DFT results

ZrTi2N3 (I4/mmm, no. 139), -4.5% uniaxial strain along [100]; LDA; N(E) within ~0.2 eV of EF 0.371 states/eV per atom
Pd3Bi2S2 (R-3m); PBE; N(E) within ~0.2 eV of EF 0.444 states/eV per atom
B2 MgLu (Pm-3m); PBE; N(E) within ~0.2 eV of EF 1.102 states/eV per atom; Fermi velocity averaged over the Fermi surface 3.876 10⁵ m/s
Nb3Mo (Fm-3m); r2SCAN; N(E) within ~0.2 eV of EF 1.057 states/eV per atom; Fermi velocity averaged over the Fermi surface 5.921 10⁵ m/s
GaSb, sheet; LDA; N(E) within ~0.2 eV of EF 0.401 states/eV per atom
Mg3Cu5 (C222), +1% uniaxial strain along [001]; PBEsol; N(E) within ~0.2 eV of EF 0.312 states/eV per atom; E_strained − E_unstrained 0.246 meV atom⁻¹; uniaxial tensile stress (negative in compression) 0.777 GPa
Pb2Ge2S3Se3 (C2/m, no. 12); SCAN; N(E) within ~0.2 eV of EF 0.372 states/eV per atom
WMoCo6 (P-6m2, no. 187), at 15 GPa; PBE; N(E) within ~0.2 eV of EF 0.719 states/eV per atom; spin polarization P close to the Fermi level -8.95 %; maximum site-projected spin moment 0.337 μB
Ti3TaSi4 (Pmmm); PW91; N(E) within ~0.2 eV of EF 0.618 states/eV per atom
TaNb2C3 (P-3m1, no. 164); LDA; N(E) within ~0.2 eV of EF 0.344 states/eV per atom
SnMoTe4 (P2/m); MS2; N(E) within ~0.2 eV of EF 0.643 states/eV per atom
Sn2Si3 (Imm2), on the lattice of Ge2Si3; r2SCAN; N(E) within ~0.2 eV of EF 0.077 states/eV per atom
CsCl-type SrCd; WC; N(E) within ~0.2 eV of EF 0.748 states/eV per atom; Fermi velocity averaged over the Fermi surface 5.529 10⁵ m/s
TaNb3CN3 (Pmm2, no. 25), -1% uniaxial strain along [001]; PBEsol; N(E) within ~0.2 eV of EF 0.365 states/eV per atom; E_strained − E_unstrained 1.590 meV atom⁻¹; uniaxial tensile stress (negative in compression) -4.861 GPa
C15 YAl2, at 2 GPa; LAK; N(E) within ~0.2 eV of EF 0.515 states/eV per atom
Ni2Si (Fm-3m, no. 225); PBEsol; N(E) within ~0.2 eV of EF 0.684 states/eV per atom; Fermi velocity averaged over the Fermi surface 4.393 10⁵ m/s
Sn2ZnSe3 (I4/mmm); PBE (remark: doubtful); N(E) within ~0.2 eV of EF 0.091 states/eV per atom
OsCoSb4 (P2/m, no. 10), +1% biaxial strain in the (001) plane; LDA (remark: doubtful); N(E) within ~0.2 eV of EF 0.192 states/eV per atom
MnHgSSe (R3m, no. 160); LDA (remark: not the ground state; doubtful); N(E) within ~0.2 eV of EF 0.379 states/eV per atom
LaZn (Pm-3m); PBEsol+SOC; N(E) within ~0.2 eV of EF 1.013 states/eV per atom; Fermi velocity averaged over the Fermi surface 4.240 10⁵ m/s
MnCoB2 (I-4m2); PBEsol; N(E) within ~0.2 eV of EF 0.622 states/eV per atom; spin polarization P close to the Fermi level 35.66 %; maximum site-projected spin moment 1.416 μB
HfSiSe (P4/nmm, no. 129), on the lattice of HfSiS; r2SCAN; N(E) within ~0.2 eV of EF 0.128 states/eV per atom
Si3CGe2 (P3m1); WC; N(E) within ~0.2 eV of EF 0.140 states/eV per atom
LiPtF6 (R-3, no. 148); vdW-DF-cx; N(E) within ~0.2 eV of EF 0.964 states/eV per atom